DFT results

* ScPt2Zn (space group Pmmn): r2SCAN meta-GGA mean Bader charge (Sc) 1.68 e, mean Bader charge (Pt) -1.05 e, mean Bader charge (Zn) 0.43 e
* Ca2NiPd3Ga4 (space group P-4m2): r2SCAN meta-GGA mean Bader charge (Ca) 1.44 e, mean Bader charge (Ni) -0.37 e, mean Bader charge (Pd) -1.03 e, mean Bader charge (Ga) 0.15 e
* Y2MgTe3 (space group R-3c): r2SCAN+rVV10 mean Bader charge (Y) 1.57 e, mean Bader charge (Mg) 1.54 e, mean Bader charge (Te) -1.56 e
* Au7In2Bi (space group Cmmm): r2SCAN meta-GGA mean Bader charge (Au) -0.33 e, mean Bader charge (In) 0.79 e, mean Bader charge (Bi) 0.71 e
* Ba2Ag3In4Ga (space group P-4m2): r2SCAN meta-GGA mean Bader charge (Ba) 1.27 e, mean Bader charge (Ag) -0.65 e, mean Bader charge (In) -0.07 e, mean Bader charge (Ga) -0.34 e
* Mg2CdS3 (space group Fdd2): r2SCAN meta-GGA mean Bader charge (Mg) 1.68 e, mean Bader charge (Cd) 0.93 e, mean Bader charge (S) -1.43 e
* C2H8N4O4Se (space group P-1): r2SCAN+rVV10 mean Bader charge (C) 1.92 e, mean Bader charge (H) 0.53 e, mean Bader charge (O) -1.19 e, mean Bader charge (N) -1.33 e, mean Bader charge (Se) 2.04 e
* Er(IO3)3·2H2O (space group P-1): r2SCAN+rVV10 mean Bader charge (Er) 2.31 e, mean Bader charge (H) 0.64 e, mean Bader charge (I) 2.71 e, mean Bader charge (O) -1.18 e
* BiCdSe2I (space group C2/m): r2SCAN+rVV10 mean Bader charge (Bi) 1.13 e, mean Bader charge (Cd) 0.89 e, mean Bader charge (Se) -0.76 e, mean Bader charge (I) -0.50 e
* SrCoCuGe2 (space group I-4m2): r2SCAN meta-GGA mean Bader charge (Sr) 1.37 e, mean Bader charge (Co) -0.06 e, mean Bader charge (Cu) -0.17 e, mean Bader charge (Ge) -0.57 e
* C10H9AuBrNS (space group P-1): r2SCAN+rVV10 mean Bader charge (N) -1.31 e, mean Bader charge (H) 0.07 e, mean Bader charge (Au) 0.19 e, mean Bader charge (C) 0.06 e, mean Bader charge (S) 0.32 e, mean Bader charge (Br) -0.50 e
* Sr2NiZn2P3 (space group P63/mmc): r2SCAN meta-GGA mean Bader charge (Sr) 1.41 e, mean Bader charge (Ni) -0.19 e, mean Bader charge (Zn) 0.62 e, mean Bader charge (P) -1.29 e
* Mg3RhGa (space group Pmmn): r2SCAN meta-GGA mean Bader charge (Mg) 1.50 e, mean Bader charge (Rh) -2.79 e, mean Bader charge (Ga) -1.71 e
* K2AuTaS4 (space group Fddd): r2SCAN+rVV10 mean Bader charge (K) 0.84 e, mean Bader charge (Au) 0.02 e, mean Bader charge (Ta) 1.98 e, mean Bader charge (S) -0.92 e
* Co2NiPtAl4 (space group R-3m): r2SCAN meta-GGA mean Bader charge (Co) -1.30 e, mean Bader charge (Ni) -2.07 e, mean Bader charge (Pt) -3.27 e, mean Bader charge (Al) 1.99 e
* C8H6Br2O2 (space group P21/c): r2SCAN+rVV10 mean Bader charge (C) 0.19 e, mean Bader charge (H) 0.20 e, mean Bader charge (O) -1.24 e, mean Bader charge (Br) -0.09 e
* Np2AuSb4 (space group P-4m2): r2SCAN+rVV10 mean Bader charge (Np) 1.46 e, mean Bader charge (Au) -0.94 e, mean Bader charge (Sb) -0.50 e
* Y6CuSe3S2 (space group C2/m): r2SCAN meta-GGA mean Bader charge (Y) 1.71 e, mean Bader charge (Cu) -2.30 e, mean Bader charge (Se) -1.55 e, mean Bader charge (S) -1.66 e
* Ti4CrTc5 (space group P4/mmm): r2SCAN meta-GGA mean Bader charge (Ti) 1.29 e, mean Bader charge (Cr) 0.54 e, mean Bader charge (Tc) -1.14 e
* half-Heusler LiInGe (space group F-43m): r2SCAN meta-GGA mean Bader charge (Li) 0.88 e, mean Bader charge (In) 0.28 e, mean Bader charge (Ge) -1.16 e
* Rb3NaIrO6 (space group R-3c): r2SCAN meta-GGA mean Bader charge (Rb) 0.87 e, mean Bader charge (Na) 0.88 e, mean Bader charge (Ir) 2.55 e, mean Bader charge (O) -1.00 e
* La2OS2 (space group P21/c): r2SCAN meta-GGA mean Bader charge (La) 2.00 e, mean Bader charge (O) -1.36 e, mean Bader charge (S) -1.33 e
* NbRh6In5 (space group Cmmm): r2SCAN meta-GGA mean Bader charge (Nb) 1.43 e, mean Bader charge (Rh) -0.76 e, mean Bader charge (In) 0.62 e
* Cu2ZnSiSeS3 (space group Cm): r2SCAN meta-GGA mean Bader charge (Cu) 0.51 e, mean Bader charge (Zn) 0.94 e, mean Bader charge (Si) 2.50 e, mean Bader charge (Se) -0.97 e, mean Bader charge (S) -1.16 e
* AuAsSe (space group P21/c): r2SCAN+rVV10 mean Bader charge (Au) -0.08 e, mean Bader charge (As) 0.35 e, mean Bader charge (Se) -0.27 e
* Rb3Al2H9 (space group P63/mmc): r2SCAN meta-GGA mean Bader charge (Rb) 0.83 e, mean Bader charge (Al) 2.35 e, mean Bader charge (H) -0.80 e
* KNa2NiO2 (space group P21/c): r2SCAN meta-GGA mean Bader charge (K) 0.75 e, mean Bader charge (Na) 0.85 e, mean Bader charge (Ni) 0.30 e, mean Bader charge (O) -1.37 e
* RbSnSbI6 (space group P312): r2SCAN+rVV10 mean Bader charge (Rb) 0.83 e, mean Bader charge (Sn) 1.00 e, mean Bader charge (Sb) 1.09 e, mean Bader charge (I) -0.49 e
* Ti6ZnSn (space group P-6m2): r2SCAN meta-GGA mean Bader charge (Ti) 0.53 e, mean Bader charge (Zn) -1.23 e, mean Bader charge (Sn) -1.94 e
* Y3Ir2AuZn3 (space group P-62m): r2SCAN meta-GGA mean Bader charge (Y) 1.71 e, mean Bader charge (Ir) -1.91 e, mean Bader charge (Au) -1.35 e, mean Bader charge (Zn) 0.01 e
* C16H26Cl2N2O16 (space group P-1): r2SCAN+rVV10 mean Bader charge (C) 0.42 e, mean Bader charge (H) 0.26 e, mean Bader charge (O) -1.13 e, mean Bader charge (N) -1.08 e, mean Bader charge (Cl) 3.30 e
* Sc2GeSe (space group Pmmn): r2SCAN meta-GGA mean Bader charge (Sc) 1.62 e, mean Bader charge (Ge) -1.83 e, mean Bader charge (Se) -1.41 e